When Zr on the La site in A-La2O3 (charge 0, spin 1/2, about Cs symmetry, nucleus: O with 1 Zr at 2.15 Å and 3 La at 2.32 to 2.37 Å, 2.15 Å from the atom with the most spin) is calculated with PBEsol on HSE06 geometries (remark: this charge is never the stable one; the sign means little, as η is near 1), the quadrupole coupling eQVzz/h of ¹⁷O is -1.18 MHz. We ran r2SCAN on HSE06 geometries on the Ti–O complex (Ti_In–O_i) in bixbyite In2O3 (charge +2, spin 1/2, on the In site with 6 O at a mean 2.19 Å, about C1 symmetry, nucleus: O with 1 O at 1.31 Å, 1 Ti at 2.13 Å and 1 In at 2.27 Å, part of the defect and with the most spin) (remark: the sign means little, as η is near 1) and found that its quadrupole coupling eQVzz/h of ¹⁷O is -13.3 MHz. When the Ir interstitial in α-quartz SiO2 [P3_221] (charge +2, spin 1/2, about C1 symmetry, nucleus: O with 2 Si at 1.63 to 1.66 Å and 1 Ir at 2.47 Å, 2.47 Å from the atom with the most spin) is calculated with DFT-HSE06 (remark: the sign means little, as η is near 1), the quadrupole coupling eQVzz/h of ¹⁷O is 4.71 MHz and the field-gradient asymmetry η is 0.99. We ran r2SCAN on HSE06 geometries on Ti on Hf's site next to Zr on Hf's site in monoclinic HfO2 [P21/c] (charge -1, spin 1/2, about C1 symmetry, nucleus: O with 2 Hf at 2.03 to 2.04 Å and 1 Ti at 2.06 Å, 2.06 Å from the atom with the most spin) and found that its quadrupole coupling eQVzz/h of ¹⁷O is 0.48 MHz and its net spin on the atom (in its Voronoi cell) is -0.004 electrons. When the Al–N complex (Al_Si–N_O) in zircon (ZrSiO4) (charge +3, spin 1/2, about C1 symmetry, nucleus: O with 1 Si at 1.63 Å and 2 Zr at 2.16 to 2.23 Å, 3.17 Å from the atom with the most spin) is calculated with r2SCAN on HSE06 geometries, the quadrupole coupling eQVzz/h of ¹⁷O is -2.21 MHz and the net spin on the atom (in its Voronoi cell) is 0.006 electrons. We ran r2SCAN on HSE06 geometries on Cd on Mg's site in MgO [Fm-3m] (charge +1, spin 1/2, about D2h symmetry, nucleus: O with 5 Mg at 2.03 to 2.12 Å and 1 Cd at 2.22 Å, 3.08 Å from the atom with the most spin, mean of 2 alike) and found that its quadrupole coupling eQVzz/h of ¹⁷O is -0.77 MHz and its net spin on the atom (in its Voronoi cell) is 0.000 electrons. We ran r2SCAN on HSE06 geometries on Mn on the Si site in orthorhombic Si2N2O [Cmc2_1] (charge -2, spin 5/2, about C1 symmetry, nucleus: O with 1 Si at 1.56 Å and 1 Mn at 1.92 Å, 1.92 Å from the atom with the most spin) and found that its quadrupole coupling eQVzz/h of ¹⁷O is -2.00 MHz and its net spin on the atom (in its Voronoi cell) is 0.106 electrons. We ran r2SCAN on HSE06 geometries on Mg on Al's site next to Y on Al's site in α-Al2O3 [R-3c] (charge +2, spin 3/2, about C1 symmetry, nucleus: O with 4 Al at 1.88 to 2.06 Å, 2.43 Å from the atom with the most spin) and found that its quadrupole coupling eQVzz/h of ¹⁷O is -1.79 MHz and its net spin on the atom (in its Voronoi cell) is 0.204 electrons. We ran r2SCAN on HSE06 geometries on the Se–O complex (Se_Si–O_i) in c-Si (charge +1, spin 1/2, about Cs symmetry, nucleus: O with 2 Si at 1.60 to 1.64 Å, part of the defect, 3.86 Å from the atom with the most spin) (remark: probably depends on the cell's size) and found that its quadrupole coupling eQVzz/h of ¹⁷O is -4.98 MHz and its net spin on the atom (in its Voronoi cell) is 0.007 electrons. When Ga on Zr's site next to Nb on Zr's site in monoclinic ZrO2 [P21/c] (charge -1, spin 1/2, about C1 symmetry, nucleus: O with 1 Nb at 2.00 Å and 2 Zr at 2.10 to 2.14 Å, 2.0 Å from the atom with the most spin) is calculated with DD-PBE0 on HSE06 geometries (remark: the sign means little, as η is near 1), the quadrupole coupling eQVzz/h of ¹⁷O is -1.39 MHz. We ran r2SCAN on HSE06 geometries on the F–F complex (F_O–F_O) in rutile TiO2 (charge 0, spin 1, about C2 symmetry, nucleus: O with 3 Ti at 1.86 to 2.03 Å, 2.03 Å from the atom with the most spin, mean of 2 alike) (remark: the sign means little, as η is near 1) and found that its quadrupole coupling eQVzz/h of ¹⁷O is -1.20 MHz. When the C–Si complex (C_O–Si_Ga) in β-Ga2O3 [C2/m] (charge 0, spin 1/2, on the Ga site with 4 O at a mean 1.84 Å and the O site with 3 Ga at a mean 1.87 Å, about C1 symmetry, nucleus: O with 3 Ga at 1.85 to 1.93 Å, 2.76 Å from the atom with the most spin) is calculated with r2SCAN on HSE06 geometries, the quadrupole coupling eQVzz/h of ¹⁷O is 6.34 MHz and the net spin on the atom (in its Voronoi cell) is 0.050 electrons.